Simulation summary

Calculations on Ac3 Au2 Rh2 in Cmmm with r2SCAN yield a logarithmic average phonon frequency ω_log in r2SCAN of 6.7 meV, a London magnetic penetration depth of the defect-free crystal from r2SCAN of 66 nm, a clean-limit coherence length (r2SCAN) of 300 nm, a relative width of the superconducting gap distribution on the Fermi surface (r2SCAN functional) of 85 % and a λ × mean-squared phonon energy of 42 meV².

With r2SCAN, we obtain for C4 Mo2 Sc1 Ti1 in P3̄m1 a logarithmic average phonon frequency ω_log in r2SCAN of 32.9 meV, a London magnetic penetration depth of the defect-free crystal from r2SCAN of 96 nm, a clean-limit coherence length (r2SCAN) of 3 nm, a relative width of the superconducting gap distribution on the Fermi surface (r2SCAN functional) of 22 % and an electron–phonon coupling constant times mean square phonon energy in r2SCAN of 2731 meV².